crystal, system, functional, remark, result
bare W(110), "reaction MoF6 → MoF4* + F* + F* (in which further bonds part too), 1.13 nm² cell", r²SCAN+rVV10, a structure isn't fully relaxed; other bonds change too; the saddle may be that of another motion, dTS(Mo–F) of the bond cleaved in the reaction 2.26 Å; lower bound for the imaginary normal-mode frequency of the first-order saddle point 56 1/cm
Mo(110) + 3.6 F nm⁻² (terrace), "etch step *MoO2F + *F → MoO2F2(g) (the Mo is an adatom, and takes F from the terrace), 1.12 nm² cell", r²SCAN+rVV10, -, "molybdenum-fluorine distance in the transition-state geometry, for the bond that forms 2.68 Å; Mo–F separation at the saddle point (shortest of 3 bonds broken in the reaction) 2.00 Å; length of the longest of 3 scissile Mo-F bonds in the transition-state geometry 3.25 Å; lower bound on the barrier's imaginary frequency along the reaction coordinate at the transition state 185 1/cm"
bare TiN(100), "reaction MoF6 → MoF5* + F* (dissociative adsorption), 1.16 nm² cell", r²SCAN+rVV10, a structure isn't fully relaxed; its electronic state is in doubt, TS bond length of the Mo–F bond that is cleaved 2.56 Å; lower bound on the size of the imaginary frequency along the reaction coordinate at the TS 209 1/cm